SrRhO₆I (P312, trigonal); SevenNet-0+D3(BJ) (machine-learned potential); stiffness matrix element C44: 37.91 GPa; Hill-averaged Poisson ratio: 0.327; longitudinal wave speed cL in a polycrystal: 5.030 km s⁻¹; aggregate shear-wave velocity VS: 2.548 km s⁻¹; Debye characteristic temperature from elastic data: 350.5 K
zinc aluminum selenide Zn₃Al₂Se₆ (R3, rhombohedral); MACE-MPA-0 (machine-learned potential); stiffness matrix element C44: 22.41 GPa; Hill-averaged Poisson ratio: 0.276; longitudinal wave speed cL in a polycrystal: 4.211 km s⁻¹; aggregate shear-wave velocity VS: 2.343 km s⁻¹; Debye characteristic temperature from elastic data: 266.2 K
yttrium cobalt scandium sulfide Y₃CoScS₇ (P6₃, hexagonal); SevenNet-0 (machine-learned potential); stiffness matrix element C44: 9.55 GPa; Hill-averaged Poisson ratio: 0.396; longitudinal wave speed cL in a polycrystal: 4.392 km s⁻¹; aggregate shear-wave velocity VS: 1.824 km s⁻¹; Debye characteristic temperature from elastic data: 222.1 K
Ag₃NbS₃Te (R3m, rhombohedral); PET-MAD-S 1.6 (machine-learned potential); stiffness matrix element C44: 11.60 GPa; Hill-averaged Poisson ratio: 0.278; longitudinal wave speed cL in a polycrystal: 2.682 km s⁻¹; aggregate shear-wave velocity VS: 1.486 km s⁻¹; Debye characteristic temperature from elastic data: 160.2 K
CuHf (Pm-3m); r2SCAN; stiffness matrix element C44: 34.56 GPa; maximum atom-resolved spin moment: 0.000 Bohr magnetons; Hill-averaged Poisson ratio: 0.434; longitudinal wave speed cL in a polycrystal: 3.696 km s⁻¹; aggregate shear-wave velocity VS: 1.264 km s⁻¹; Debye characteristic temperature from elastic data: 167.8 K
Mg₂Hg₂STe₃ (R3m, rhombohedral); SevenNet-l3i5 (machine-learned potential); stiffness matrix element C44: 11.56 GPa; Hill-averaged Poisson ratio: 0.335; longitudinal wave speed cL in a polycrystal: 3.043 km s⁻¹; aggregate shear-wave velocity VS: 1.515 km s⁻¹; Debye characteristic temperature from elastic data: 157.7 K
Cr-Ru compound CrRu₈ (I4/mmm, tetragonal); PET-OMat-S (machine-learned potential); stiffness matrix element C44: 201.8 GPa; Hill-averaged Poisson ratio: 0.278; longitudinal wave speed cL in a polycrystal: 6.292 km s⁻¹; aggregate shear-wave velocity VS: 3.488 km s⁻¹; Debye characteristic temperature from elastic data: 484.2 K
HgGaSbS (R3m); r2SCAN; stiffness matrix element C44: 22.68 GPa; Hill-averaged Poisson ratio: 0.289; longitudinal wave speed cL in a polycrystal: 3.690 km s⁻¹; aggregate shear-wave velocity VS: 2.011 km s⁻¹; Debye characteristic temperature from elastic data: 221.0 K
CrRuPd6 (P4/mmm); r2SCAN (remark: doubtful); stiffness matrix element C44: 88.04 GPa; Hill-averaged Poisson ratio: 0.338; longitudinal wave speed cL in a polycrystal: 4.895 km s⁻¹; aggregate shear-wave velocity VS: 2.422 km s⁻¹; Debye characteristic temperature from elastic data: 329.5 K
Hf-Ti-Ga compound HfTi₅Ga₄ (P4/m, tetragonal); PET-OMat-S (machine-learned potential); stiffness matrix element C44: 93.44 GPa; Hill-averaged Poisson ratio: 0.264; longitudinal wave speed cL in a polycrystal: 5.447 km s⁻¹; aggregate shear-wave velocity VS: 3.084 km s⁻¹; Debye characteristic temperature from elastic data: 397.2 K
Fe₂CuCo₂NiGa₂ (P4̄m2, tetragonal); SevenNet-l3i5 (machine-learned potential); stiffness matrix element C44: 92.62 GPa; Hill-averaged Poisson ratio: 0.367; longitudinal wave speed cL in a polycrystal: 5.288 km s⁻¹; aggregate shear-wave velocity VS: 2.422 km s⁻¹; Debye characteristic temperature from elastic data: 356.0 K
Ta-Re compound Ta₄Re₃ (I4/mmm, tetragonal); PET-OMat-S (machine-learned potential); stiffness matrix element C44: 130.0 GPa; Hill-averaged Poisson ratio: 0.284; longitudinal wave speed cL in a polycrystal: 4.911 km s⁻¹; aggregate shear-wave velocity VS: 2.698 km s⁻¹; Debye characteristic temperature from elastic data: 350.3 K
Au2CuSn4 (R-3m), on the lattice of Au2AgSn4; PET-OMAD-S (machine-learned potential); stiffness matrix element C44: 15.80 GPa; Hill-averaged Poisson ratio: 0.366; longitudinal wave speed cL in a polycrystal: 2.902 km s⁻¹; aggregate shear-wave velocity VS: 1.332 km s⁻¹; Debye characteristic temperature from elastic data: 156.2 K
Ti-Fe-Ni-Zn compound TiFeNiZn (F4̄3m, cubic); PBEsol; stiffness matrix element C44: 110.6 GPa; Hill-averaged Poisson ratio: 0.307; longitudinal wave speed cL in a polycrystal: 6.221 km s⁻¹; aggregate shear-wave velocity VS: 3.282 km s⁻¹; Debye characteristic temperature from elastic data: 478.6 K
calcium nickel phosphide Ca₂Ni₃P (R3̄m, rhombohedral); PET-OMat-S (machine-learned potential); stiffness matrix element C44: 23.72 GPa; Hill-averaged Poisson ratio: 0.322; longitudinal wave speed cL in a polycrystal: 5.197 km s⁻¹; aggregate shear-wave velocity VS: 2.663 km s⁻¹; Debye characteristic temperature from elastic data: 358.3 K
Ca-Li-Bi compound CaLiBi (P6₃/mmc, hexagonal); SevenNet-0 (machine-learned potential); stiffness matrix element C44: 12.32 GPa; Hill-averaged Poisson ratio: 0.307; longitudinal wave speed cL in a polycrystal: 2.648 km s⁻¹; aggregate shear-wave velocity VS: 1.397 km s⁻¹; Debye characteristic temperature from elastic data: 155.9 K
Mg8S5Se2Te (P3m1); PET-OMat-S (machine-learned potential); stiffness matrix element C44: 14.46 GPa; Hill-averaged Poisson ratio: 0.340; longitudinal wave speed cL in a polycrystal: 5.178 km s⁻¹; aggregate shear-wave velocity VS: 2.550 km s⁻¹; Debye characteristic temperature from elastic data: 290.3 K
Co-Pt compound Co₄Pt₅ (I4/mmm, tetragonal); PET-OMat-S (machine-learned potential); stiffness matrix element C44: 117.8 GPa; Hill-averaged Poisson ratio: 0.298; longitudinal wave speed cL in a polycrystal: 4.234 km s⁻¹; aggregate shear-wave velocity VS: 2.270 km s⁻¹; Debye characteristic temperature from elastic data: 315.2 K
Zr-Zn-Cd compound Zr₄ZnCd (P4/nmm, tetragonal); PET-MAD-S 1.6 (machine-learned potential); stiffness matrix element C44: 58.57 GPa; Hill-averaged Poisson ratio: 0.353; longitudinal wave speed cL in a polycrystal: 4.056 km s⁻¹; aggregate shear-wave velocity VS: 1.935 km s⁻¹; Debye characteristic temperature from elastic data: 234.0 K
cadmium mercury zinc telluride CdHg₂ZnTe₄ (I4̄, tetragonal); Stillinger-Weber (force field); stiffness matrix element C44: 20.39 GPa; Hill-averaged Poisson ratio: 0.331; longitudinal wave speed cL in a polycrystal: 3.112 km s⁻¹; aggregate shear-wave velocity VS: 1.565 km s⁻¹; Debye characteristic temperature from elastic data: 164.0 K
AgInSiSe₄ (I4̄, tetragonal); PET-OMAD-S (machine-learned potential); stiffness matrix element C44: 24.95 GPa; Hill-averaged Poisson ratio: 0.258; longitudinal wave speed cL in a polycrystal: 3.347 km s⁻¹; aggregate shear-wave velocity VS: 1.911 km s⁻¹; Debye characteristic temperature from elastic data: 216.6 K
NiSn4 (P3121); PET-OMat-S (machine-learned potential); stiffness matrix element C44: 23.98 GPa; Hill-averaged Poisson ratio: 0.336; longitudinal wave speed cL in a polycrystal: 3.376 km s⁻¹; aggregate shear-wave velocity VS: 1.677 km s⁻¹; Debye characteristic temperature from elastic data: 195.4 K
CS₂ (Pa3̄, cubic); r²SCAN+D3(BJ); stiffness matrix element C44: 4.12 GPa; Hill-averaged Poisson ratio: 0.296
Cu-Au-Al compound Cu₂AuAl (P4/mmm, tetragonal), on the lattice of Pd2AuAl; PBEsol; stiffness matrix element C44: 50.73 GPa
lithium tin sulfide Li₄SnS₄ (I4̄2m, tetragonal); PET-OMAD-S (machine-learned potential); stiffness matrix element C44: 11.35 GPa; Hill-averaged Poisson ratio: 0.270; longitudinal wave speed cL in a polycrystal: 3.877 km s⁻¹; aggregate shear-wave velocity VS: 2.176 km s⁻¹; Debye characteristic temperature from elastic data: 261.5 K
CsNa2VO4 (I-42m); PET-MAD-S 1.6 (machine-learned potential); stiffness matrix element C44: 12.77 GPa; Hill-averaged Poisson ratio: 0.323; longitudinal wave speed cL in a polycrystal: 4.388 km s⁻¹; aggregate shear-wave velocity VS: 2.244 km s⁻¹; Debye characteristic temperature from elastic data: 293.3 K
W-Ru-Pt compound W₂RuPt (P4/mmm, tetragonal), on the lattice of W2RuNi; PET-OMat-S (machine-learned potential); stiffness matrix element C44: 255.5 GPa; Hill-averaged Poisson ratio: 0.289; longitudinal wave speed cL in a polycrystal: 5.904 km s⁻¹; aggregate shear-wave velocity VS: 3.217 km s⁻¹; Debye characteristic temperature from elastic data: 441.5 K
Zr2Rh2GaAl (P-6m2); MACE-MPA-0 (machine-learned potential); stiffness matrix element C44: 31.33 GPa; Hill-averaged Poisson ratio: 0.368; longitudinal wave speed cL in a polycrystal: 5.027 km s⁻¹; aggregate shear-wave velocity VS: 2.296 km s⁻¹; Debye characteristic temperature from elastic data: 299.2 K
strontium yttrium hydride SrY₂H₈ (P4/mmm, tetragonal); SevenNet-l3i5 (machine-learned potential); stiffness matrix element C44: 21.40 GPa; Hill-averaged Poisson ratio: 0.269; longitudinal wave speed cL in a polycrystal: 5.021 km s⁻¹; aggregate shear-wave velocity VS: 2.825 km s⁻¹; Debye characteristic temperature from elastic data: 382.7 K
Sr-Hg-Pb compound Sr₄HgPb₂ (R3̄m, rhombohedral); PBEsol; stiffness matrix element C44: 18.96 GPa; Hill-averaged Poisson ratio: 0.224; longitudinal wave speed cL in a polycrystal: 2.926 km s⁻¹; aggregate shear-wave velocity VS: 1.745 km s⁻¹; Debye characteristic temperature from elastic data: 173.4 K
Fe-Co-Pd compound Fe₃Co₃Pd₄ (P3m1, trigonal); EAM (force field); stiffness matrix element C44: 44.23 GPa; Hill-averaged Poisson ratio: 0.357; longitudinal wave speed cL in a polycrystal: 4.821 km s⁻¹; aggregate shear-wave velocity VS: 2.272 km s⁻¹; Debye characteristic temperature from elastic data: 324.4 K
Sc₄AsSe₃ (I4/mmm, tetragonal); SevenNet-0 (machine-learned potential); stiffness matrix element C44: 17.40 GPa; Hill-averaged Poisson ratio: 0.330; longitudinal wave speed cL in a polycrystal: 4.791 km s⁻¹; aggregate shear-wave velocity VS: 2.413 km s⁻¹; Debye characteristic temperature from elastic data: 293.2 K